* monoclinic YSc₂In₂N₅ (C2/m, monoclinic): PBE0+D3(BJ)-ATM computed band gap 3.26 eV
* rhombohedral GeSi₂N₄ (R3m, rhombohedral), +2.4% uniaxial strain along [1-100]: HSE06@PBE computed band gap 3.56 eV
* monoclinic ordered MgS₀.₇₅Te₀.₂₅ (Pm, monoclinic): PBE0@PBE computed band gap 3.60 eV
* trigonal LaYO₃ (P3m1, trigonal), on the lattice of LaScO3: GW (G0W0@PBEsol) computed band gap 5.86 eV